| Crystal | Space group | System | Method | Remark | Result |
|---|---|---|---|---|---|
| hydroxylated monoclinic HfO2(-111), with 2.3 terminal OH and 2.3 bridging OH per nm² | - | reaction O-H* + Ir(acac)3 → O-Ir(acac)2* + Hacac (first ligand exchange), 1.31 nm² cell | r2SCAN+rVV10 | not checked against measurements; a structure isn't fully relaxed; that state lies past the path's highest saddle | adsorption energy before reaction (negative if bound) -2.20 eV |
| clean W(110) surface | - | reaction Ta(NtBu)(NMe2)3 → Ta(NtBu)(NMe2)2* + NMe2* (Ta(NtBu)(NMe2)3 = (tert-butylimido)tris(dimethylamido)tantalum) at a full inhibitor layer of (dimethylamino)trimethylsilane (bound by SiMe3(NMe2) → SiC5H14N* + ½ H2; 2.0 per nm²), 10 Pa gas pressure, 1.48 nm² cell | transition-state theory on r2SCAN+rVV10 | not checked against measurements; the inhibitors move aside, over an unknown barrier; with estimated vibrations | log10 of the prefactor of the reaction from the adsorbed state in s⁻¹ at 250 °C 9.1; log10 of the rate constant from the adsorbed state in s⁻¹ at 250 °C -15.7 |
| amorphous In-Ga-Zn oxide (In:Ga:Zn = 2:1:3) | - | In atom (bonded to 6 O; to 5 O without the defect; 3.81 Å from the defect) at an O vacancy holding two H (charge 0; as two H on metals; the missing O was bonded to 1 In and 2 Zn; nearest metals Zn at 2.2 Å, In at 2.2 Å, Zn at 2.4 Å, In at 2.9 Å and Zn at 3.2 Å) | HSE06 on r2SCAN geometries | such values missed their lab check, which had only other elements; a learned potential made the glass; the sign means little, as η is near 1 | ¹¹⁵In quadrupolar coupling constant C_Q 169 MHz |
| decomposition of surface-bound CCHCHC(O)CHC to surface-bound CCHC(O)CHCC and hydrogen adatom on Mo(110) | - | - | rev-vdW-DF2 | - | stretched C-H bond length in the TS geometry (bond breaking) 1.53 Å; modulus of the imaginary harmonic frequency of the transition structure on a rigid slab 968 1/cm; net atomic Bader charges summed over the adsorbate in the transition state -2.81 e; ZPE correction to the forward barrier -0.16 eV |
| single Ir atom on freestanding monolayer h-BN with a tetravacancy (one B and its three nearest neighbours missing) | - | - | HSE06+rVV10 on r2SCAN+rVV10 geometries | not checked against measurements; leaving the opening costs more; this method shows no barrier at that structure | barrier to cross the sheet from its landing position -0.01 eV |
| OH-terminated amorphous SiO2 (4.1 OH nm⁻²) | - | O atom (in C8H11O2Si; bonded to C and Si) of the adsorbed product of the step O-H* + SiPh(OMe)3 → O-SiPh(OMe)2* + MeOH, adsorption density 0.69 nm⁻² | r2SCAN on r2SCAN+rVV10 geometries | one small patch, and a learned potential made the glass; the surface is metastable, as it has a lower form; the product may have lower forms | Bader atomic charge q(O) in the electronic ground state -1.39 e; Bader charge of O with the core hole (hole charge included) -0.78 e; increase in the adsorbate's Bader electron population with the core hole (an overestimate of the charge transfer) 0.08 |
| 4H-SiC | P63mc, no. 186 | boron-for-carbon substitution, 4H polytype, charge state -1, C_3v symmetry | HSE06 at r2SCAN's lattice | - | average distance between the defect B atom and 4 neighboring Si atoms 1.909 Å |
| bond scission in adsorbed CH3CCHC yielding CH2CCHC* + H* on the Ni/Si termination of NiSi(010) (Miller indices for b < a < c) | - | - | r2SCAN+rVV10//rev-vdW-DF2 | not checked against measurements | ΔE of reaction with adsorbates at infinite separation 0.13 eV |
| a-InGaZnO4 (low density, 4.75 g/cc) | - | Zn atom (bonded to 4 O; 3.23 Å from the defect) at an O vacancy holding one H (charge +1; as H on metal; the missing O was bonded to 1 In and 2 Ga; nearest metals In at 2.0 Å, Ga at 2.7 Å, Ga at 2.9 Å, Zn at 3.2 Å and Zn at 3.3 Å) | LAK on r2SCAN geometries | such values missed their lab check; a learned potential made the glass; includes a lasting rearrangement of the glass; the sign means little, as η is near 1 | ⁶⁷Zn quadrupole coupling constant (C_Q) 28.3 MHz |
| non-crystalline In–Ga–Zn oxide with [In]:[Ga]:[Zn] = 4:2:3 | - | In atom (bonded to 6 O; 3.94 Å from the defect) at an O vacancy holding one H (charge -1; as H on metal; the missing O was bonded to 3 In and 1 Zn; nearest metals In at 1.9 Å, In at 2.2 Å, In at 2.2 Å, In at 2.4 Å and Zn at 2.9 Å) | r2SCAN | such values missed their lab check, which had only other elements; a learned potential made the glass; it may ionize in a larger cell; metals trap two of the electrons, and in HSE06 such forms are almost never as stable as charge +1 | ¹¹⁵In quadrupolar coupling constant C_Q -216 MHz; EFG asymmetry parameter η 0.46 |
| Langmuir–Hinshelwood reaction between Mo(NH)F2* and H* giving Mo(NH)F* and HF* on Mo/N-terminated beta-Mo2N(001) | - | - | r2SCAN+rVV10//rev-vdW-DF2 | this method puts whole depositions too far uphill | ΔE of reaction with adsorbates at infinite separation 1.46 eV |
| the reaction SiHCl3* → SiCl3* + H* on Si-terminated MnP-type RhSi(011) (axes b < a < c) | - | - | harmonic transition-state theory on rev-vdW-DF2 | this method missed its lab check on barriers | log10 kf(200 °C) in s⁻¹ 11.8; log10 kf(300 °C) in s⁻¹ 11.9; log10 kf(400 °C) in s⁻¹ 11.9; log10 of the backward rate constant in site⁻¹ s⁻¹ at 300 °C and unit coverages 3.9; base-10 logarithm of the reactive sticking coefficient at 300 °C -0.3 |
| SnO2 (P42/mnm) with Hf on 3.12% of the Sn sites (8.6×10²⁰ cm⁻³) | - | periodic array of neutral dopants, at the undoped r2SCAN lattice, no spin-orbit coupling | LAK on r2SCAN geometries | not checked against measurements | number of free carriers each dopant contributes to the host bands 0.00 |
| loss of one H atom from adsorbed HCHO to the Al/Ir-terminated IrAl(110) surface, leaving HCO* and H* | - | - | optB88-vdW//rev-vdW-DF2 | not checked against measurements | ΔE of reaction with adsorbates at infinite separation -0.52 eV |
| electron-induced heterolytic cleavage TiH3(SH) → TiH2(SH)⁺ + H⁻ with isomerization of the cation in the gas phase | - | - | ωB97M-V//ωB97X-D3(BJ) | not checked against measurements; unsure, as CCSD(T) disagrees | thermodynamic threshold energy at 0 K 8.60 eV |
| one Ne atom on free-standing monolayer 1T-HfS2 with one S vacancy in the upper face | - | - | rev-vdW-DF2 on r2SCAN+rVV10 geometries | r2SCAN+rVV10 missed its lab check on the few such cases measured | adsorption energy (in its physisorption well on the upper side, negative if bound) -0.060 eV; adsorption energy (in its physisorption well on the way out below, negative if bound) -0.037 eV |
| bare Cu(111) | - | C atom (bonded to 3 H and C) of intact adsorbed EtI, coverage 1.14 per nm² | RPBE ΔSCF on r2SCAN+rVV10 geometries | not checked against measurements | core-level C 1s binding-energy shift (relative to C bonded to 3 H and C in gaseous EtI, after adding the adsorbate-free surface's work function) -1.32 eV |
| F⁻-promoted hydrolytic cleavage of the Si–N bond of Si(NH2)3-N(SiH3)2 (a cluster representing silicon nitride) in water | - | associative attack at 1 molar etchant, with 3 more water molecules included explicitly | PBE0-D3(BJ)/SMD//B3LYP-D4 | this method missed its lab check; the change with temperature is unreliable; ωB97M-V's Si-N barriers are far below those from measured etch rates | log10 of the Eyring rate constant per bond (s⁻¹) at 80 °C and 1 M etchant -1.6 |
| Sn on W's site beside a vacancy of Se in free-standing monolayer 2H-WSe2 | - | - | r2SCAN+rVV10 | not checked against measurements | binding energy Eb for neutral pair from neutral constituents (energy cost of separating the pair) 1.23 eV |
| reaction Ru(acac)(CO)2* → Ru(acac)(CO)* + CO* on Ru(0001) | - | acac: acetylacetonate | RPBE//rev-vdW-DF2 | - | Ea from the adsorbed reactant 0.07 eV |
| HCl-mediated Ge–O bond cleavage of GeH3-OH in water | - | 3 additional explicit water molecules, 1 M preassociated etchant, associative pathway | PBE0-D3(BJ)/SMD//B3LYP-D4 | this method missed its lab check | ΔG‡(25 °C, largest rise from reactants or any earlier minimum) 25.8 kJ/mol; log10(k_Eyring/s⁻¹) per bond at 25 °C with 1 mol/L pre-associated etchant 8.3 |
| gaseous Mo(CO)2(PMe3) | - | name: dicarbonyl(trimethylphosphine)molybdenum | binary-encounter-Bethe (BEB) theory on Hartree-Fock orbitals with an ωB97M-V threshold | not checked against measurements; Hartree-Fock's electronic state may differ from DFT's | electron-impact ionisation rate coefficient for Maxwellian electrons at kT = 2 eV 2.3e-15 m³/s; electron-impact ionisation rate coefficient for Maxwellian electrons at kT = 3 eV 1.1e-14 m³/s; electron-impact ionisation rate coefficient for Maxwellian electrons at kT = 5 eV 4.7e-14 m³/s; electron-impact ionisation rate coefficient for Maxwellian electrons at kT = 10 eV 2e-13 m³/s |
| nitrogen substituting for oxygen in amorphous indium zinc oxide with In:Zn = 1:1 | - | on a threefold-coordinated O site with In neighbors at 2.08, 2.12 and 2.15 Å in the pristine host | HSE06 | a learned potential made the glass; not checked against measurements, and a related check on crystals missed; a single hole may be bound too weakly; one site in one model; may include the glass's own relaxation | (1-/0) thermodynamic transition level below the conduction band edge 0.33 eV; acceptor ionization energy (1-/0) 1.61 eV |
| Ga DB (As_2O back-bonded) near Al2O3/In0.5Ga0.5As(001) with cation termination | - | 0.5 Å into the In0.5Ga0.5As from interface 2, the lower cation-terminated (001) face of In0.5Ga0.5As against Al2O3, total charge 0, reaction: Ga-H → H in one of that atom's back bonds | r2SCAN + harmonic transition-state theory | one path at one site in one model; the bonds that change differ from those named; only H's modes are counted; no tunnelling; not checked against measurements | KIE (kH/kD) of the forward reaction at 125 °C 1.9; KIE (kH/kD) of the forward reaction at 400 °C 1.6; H/D KIE for the reverse step at 125 °C 2.0; H/D KIE for the reverse step at 400 °C 1.7 |